r2SCAN predicts that Cu9Au2Zn [P4/mmm] has a states at the Fermi level per eV per atom of its element (Cu 3d) of 0.095, a states at the Fermi level per eV per atom of its element (Au 5d) of 0.086 and a states at the Fermi level per eV per atom of its element (Zn 3d) of 0.009.